We ran r2SCAN+rVV10 on Ge-doped monoclinic Hf₀.₅Zr₀.₅O₂ (P21/c) with 6.25% of cation sites doped and uncompensated O vacancies on 3.12% of O sites (zero pressure, one Hf₁₅Zr₁₅Ge₂O₆₂ SQS) and found that its ECN(Ge) is 3.0, its mean interatomic distance from Ge to its bonded neighbors is 1.970 Å, its ECN(Hf) is 6.6, its mean interatomic distance from Hf to its bonded neighbors is 2.123 Å, its ECN(Zr) is 6.6 and its mean interatomic distance from Zr to its bonded neighbors is 2.132 Å.
We ran r2SCAN+rVV10 on Ge-doped monoclinic ZrO₂ (P21/c) with 12.5% of the cations substituted and the dopants clustered on neighboring sites (σ = 0, Zr₂₈Ge₄O₆₄ supercell) (remark: the monoclinic phase is strongly distorted) and found that its ECN(Ge) is 5.6, its mean interatomic distance from Ge to its bonded neighbors is 1.921 Å, its ECN(Zr) is 6.4, its mean interatomic distance from Zr to its bonded neighbors is 2.127 Å, its ECN(O) is 3.2 and its mean interatomic distance from O to its bonded neighbors is 2.096 Å.
We ran r2SCAN+rVV10 on a (001) superlattice of anatase TiO2 and GeO2 (3 and 1 cation planes in turn, stress-free, space group P-4m2) (remark: not checked against measurements) and found that its effective co-ordination number of germanium is 6, its maximum displacement of germanium atoms from their ideal sites is 0.00 Å and its maximum displacement of oxygen atoms from their ideal sites is 0.11 Å.
When tetragonal (P42/nmc) Hf0.5Zr0.5O2 with Ge on 3.12% of the cation sites and uncompensated vacancies on 1.56% of the O sites (stress-free, one quasi-random Zr16Hf15GeO63 cell) is calculated with r2SCAN+rVV10 (remark: the tetragonal cell is distorted, and is tetragonal only on average), the ECN(Ge) is 3.0, the mean interatomic distance from Ge to its bonded neighbors is 1.927 Å, the ECN(Hf) is 6.5, the mean interatomic distance from Hf to its bonded neighbors is 2.126 Å, the ECN(Zr) is 6.6 and the mean interatomic distance from Zr to its bonded neighbors is 2.149 Å.
When antipolar Pbca-ZrO₂ with 6.25% of the host cations replaced by germanium (zero pressure, one Zr₃₀Ge₂O₆₄ SQS) is calculated with r2SCAN+rVV10, the ECN(Ge) is 5.8, the mean interatomic distance from Ge to its bonded neighbors is 1.946 Å, the ECN(Zr) is 6.8, the mean interatomic distance from Zr to its bonded neighbors is 2.146 Å, the ECN(O) is 3.3 and the mean interatomic distance from O to its bonded neighbors is 2.127 Å.
We ran r2SCAN+rVV10 on tetragonal (P42/nmc) Hf0.5Zr0.5O2 with Ge on 6.25% of the cation sites (clamped to the polar phase's (111) plane at -2% biaxial strain, in its own lowest orientation, one quasi-random Hf15Zr15Ge2O64 cell) (remark: the tetragonal cell is distorted, and is tetragonal only on average) and found that its ECN(Ge) is 4.0, its mean interatomic distance from Ge to its bonded neighbors is 1.785 Å, its ECN(Hf) is 6.4, its mean interatomic distance from Hf to its bonded neighbors is 2.119 Å, its ECN(Zr) is 6.6 and its mean interatomic distance from Zr to its bonded neighbors is 2.141 Å.
We ran r2SCAN+rVV10 on tetragonal (P42/nmc) ZrO2 with Ge on 6.25% of the cation sites (clamped to the polar phase's (111) plane at 0% biaxial strain, in its own lowest orientation, one quasi-random Zr30Ge2O64 cell) and found that its ECN(Ge) is 4.0, its mean interatomic distance from Ge to its bonded neighbors is 1.799 Å, its ECN(Zr) is 6.5, its mean interatomic distance from Zr to its bonded neighbors is 2.143 Å, its ECN(O) is 3.0 and its mean interatomic distance from O to its bonded neighbors is 2.101 Å.
We ran r2SCAN+rVV10 on the tetragonal P42/nmc phase of Hf₀.₅Zr₀.₅O₂ with Y (6.25% of cation sites) and Ge (3.12% of cation sites), charge-balanced by vacancies on 1.56% of the O sublattice (zero pressure, one Zr₁₅Hf₁₄Y₂GeO₆₃ SQS) and found that its ECN(Ge) is 4.0, its mean interatomic distance from Ge to its bonded neighbors is 1.787 Å, its ECN(O) is 3.3 and its mean interatomic distance from O to its bonded neighbors is 2.133 Å.
We ran r2SCAN+rVV10 on P21/c-phase Hf₀.₅Zr₀.₅O₂ with 12.5% of cation sites Al, 6.25% of cation sites Ge and 3.12% of O sites vacant to compensate charge (zero pressure, one Hf₁₃Zr₁₃Al₄Ge₂O₆₂ SQS) and found that its ECN(Ge) is 5.1, its mean interatomic distance from Ge to its bonded neighbors is 1.872 Å, its ECN(O) is 3.0 and its mean interatomic distance from O to its bonded neighbors is 2.057 Å.
When monoclinic (P21/c) Hf0.5Zr0.5O2 with Ge on 6.25% of the cation sites (stress-free, one quasi-random Hf15Zr15Ge2O64 cell) is calculated with r2SCAN+rVV10, the ECN(Ge) is 5.6, the mean interatomic distance from Ge to its bonded neighbors is 1.925 Å, the ECN(Hf) is 6.6, the mean interatomic distance from Hf to its bonded neighbors is 2.121 Å, the ECN(Zr) is 6.5 and the mean interatomic distance from Zr to its bonded neighbors is 2.129 Å.